We ran r2SCAN on N on C's site next to P on Si's site in 4H-SiC (P63mc) (4H polytype, charge 0, Cs symmetry, atom: the defect's N, with 3 Si as neighbours) and found that its Einstein frequency along the stiffest axis (all other atoms fixed) is 747 cm^-1, its ν̃_E (intermediate-stiffness axis, all other atoms fixed) is 737 cm^-1 and its ν̃_E (softest axis, all other atoms fixed) is 449 cm^-1.
When a N-on-O antisite defect (NO) in Si$_2$N$_2$O (Cmc2$_1$) (charge +1, Cs symmetry, atom: the defect's N, with 2 Si as neighbours) is calculated with r2SCAN, the Einstein frequency along the stiffest axis (all other atoms fixed) is 923 cm^-1, the ν̃_E (intermediate-stiffness axis, all other atoms fixed) is 342 cm^-1 and the ν̃_E (softest axis, all other atoms fixed) is 303 cm^-1.
We ran r2SCAN on the complex formed by Al on a lattice site and N on a lattice site (AlSi–NSi) in diamond cubic Si (charge -1, Cs symmetry, atom: the defect's N, with 2 Si and 1 Al as neighbours) and found that its Einstein frequency along the stiffest axis (all other atoms fixed) is 670 cm^-1, its ν̃_E (intermediate-stiffness axis, all other atoms fixed) is 575 cm^-1 and its ν̃_E (softest axis, all other atoms fixed) is 297 cm^-1.
When the complex formed by B on a lattice site and O on a lattice site (BC–OC) in C (Fd$\bar{3}$m) (charge -2, C1 symmetry, atom: the defect's B, with 1 O and 3 C as neighbours) is calculated with PBEsol at r²SCAN's lattice, the Einstein frequency along the stiffest axis (all other atoms fixed) is 1009 cm^-1.
We ran r2SCAN on the complex formed by substitutional P on the Si site and the F interstitial ($\mathrm{P_{Si}}$–$\mathrm{F_{i}}$) in zinc-blende SiGe (an ordered alloy, charge 0, Cs symmetry, atom: the defect's P, with 4 Ge and 1 F as neighbours) and found that its Einstein frequency along the stiffest axis (all other atoms fixed) is 341 cm^-1, its ν̃_E (intermediate-stiffness axis, all other atoms fixed) is 309 cm^-1 and its ν̃_E (softest axis, all other atoms fixed) is 308 cm^-1.
When the complex formed by substitutional N on the O site and substitutional Si on the Al site (NO–SiAl) in theta-Al$_2$O$_3$ (charge +1, at a 3-fold site of O, C1 symmetry, atom: the defect's N, with 1 Si and 2 Al as neighbours) is calculated with HSE06 at r²SCAN's lattice, the Einstein frequency along the stiffest axis (all other atoms fixed) is 808 cm^-1.
When S on O's site in HfZrO4 (Pc) (polar orthorhombic phase, Hf and Zr in alternate (001) planes, charge 0, at a 3-fold site of O, C1 symmetry, atom: the defect's S, with 2 Hf, 2 Zr and 5 O as neighbours) is calculated with PBEsol at r²SCAN's lattice, the Einstein frequency along the stiffest axis (all other atoms fixed) is 492 cm^-1.
We ran PBEsol at r²SCAN's lattice on Ga on Al's site next to Si on Al's site in wurtzite AlN (P63mc) (charge +1, C1 symmetry, atom: the defect's Si, with 4 N as neighbours) and found that its Einstein frequency along the stiffest axis (all other atoms fixed) is 550 cm^-1.
When the complex formed by substitutional Be on the Ga site and a Ga-site vacancy (BeGa–VGa) in zinc-blende GaAs (charge -1, Cs symmetry, atom: the defect's Be, with 4 As as neighbours) is calculated with r2SCAN (remark: the ground state's spin is unsure; a nearby empty level may soften the modes too much), the Einstein frequency along the stiffest axis (all other atoms fixed) is 457 cm^-1, the ν̃_E (intermediate-stiffness axis, all other atoms fixed) is 451 cm^-1 and the ν̃_E (softest axis, all other atoms fixed) is 416 cm^-1.
We ran r2SCAN on interstitial O ($\mathrm{O_{i}}$) in C-type Y$_2$O$_3$ (charge +2, C1 symmetry, atom: the defect's O, with 2 O and 3 Y as neighbours) and found that its Einstein frequency along the stiffest axis (all other atoms fixed) is 678 cm^-1, its ν̃_E (intermediate-stiffness axis, all other atoms fixed) is 491 cm^-1 and its ν̃_E (softest axis, all other atoms fixed) is 239 cm^-1.
We ran r2SCAN on Si on Hf's site next to Si on Hf's site in HfSiO4 (I41/amd) (charge +2, C1 symmetry, atom: one of the defect's two Si, with 4 O as neighbours) (remark: further local modes may be missing) and found that its Einstein frequency along the stiffest axis (all other atoms fixed) is 801 cm^-1, its ν̃_E (intermediate-stiffness axis, all other atoms fixed) is 625 cm^-1 and its ν̃_E (softest axis, all other atoms fixed) is 508 cm^-1.
We ran HSE06 at r²SCAN's lattice on Ag on Zn's site next to N on O's site in wurtzite ZnO (P63mc) (charge 0, C1 symmetry, atom: the defect's N, with 3 Zn and 1 Ag as neighbours) and found that its highest single-atom vibrational wavenumber in a 72-site cell with one k-point and all other atoms frozen is 508 cm^-1.
We ran RPBE at r²SCAN's lattice on substitutional S on the O site (SO) in alpha-quartz SiO$_2$ (charge +1, C1 symmetry, atom: the defect's S, with 2 Si as neighbours) and found that its Einstein frequency along the stiffest axis (all other atoms fixed) is 396 cm^-1.
When the complex formed by substitutional C on the O site and substitutional Si on the Ga site (CO–SiGa) in beta-Ga$_2$O$_3$ (charge 0, at a 3-fold site of O and a 4-fold site of Ga, C1 symmetry, atom: the defect's Si, with 3 O and 1 C as neighbours) is calculated with r2SCAN, the Einstein frequency along the stiffest axis (all other atoms fixed) is 636 cm^-1, the ν̃_E (intermediate-stiffness axis, all other atoms fixed) is 585 cm^-1 and the ν̃_E (softest axis, all other atoms fixed) is 570 cm^-1.
We ran PBEsol at r²SCAN's lattice on the complex formed by substitutional C on the B site and substitutional O on the N site (CB–ON) in c-BN (charge +1, C3v symmetry, atom: the defect's C, with 3 N as neighbours) and found that its Einstein frequency along the stiffest axis (all other atoms fixed) is 1022 cm^-1.
We ran r2SCAN on the complex formed by substitutional Be on the In site and substitutional Sn on the In site (BeIn–SnIn) in cubic InP (F$\bar{4}$3m) (charge 0, Cs symmetry, atom: the defect's Be, with 4 P as neighbours) and found that its Einstein frequency along the stiffest axis (all other atoms fixed) is 428 cm^-1, its ν̃_E (intermediate-stiffness axis, all other atoms fixed) is 418 cm^-1 and its ν̃_E (softest axis, all other atoms fixed) is 378 cm^-1.
We ran r2SCAN on the complex formed by substitutional Al on the Zn site and substitutional Li on the Zn site (AlZn–LiZn) in sphalerite ZnSe (charge 0, Cs symmetry, atom: the defect's Li, with 4 Se as neighbours) and found that its Einstein frequency along the stiffest axis (all other atoms fixed) is 383 cm^-1, its ν̃_E (intermediate-stiffness axis, all other atoms fixed) is 380 cm^-1 and its ν̃_E (softest axis, all other atoms fixed) is 351 cm^-1.
When the complex formed by substitutional Si on the Hf site and a Hf-site vacancy (SiHf–VHf) in HfO$_2$ (Pca2$_1$) (charge -4, C1 symmetry, atom: the defect's Si, with 4 O and 1 Hf as neighbours) is calculated with r2SCAN, the Einstein frequency along the stiffest axis (all other atoms fixed) is 763 cm^-1, the ν̃_E (intermediate-stiffness axis, all other atoms fixed) is 602 cm^-1 and the ν̃_E (softest axis, all other atoms fixed) is 491 cm^-1.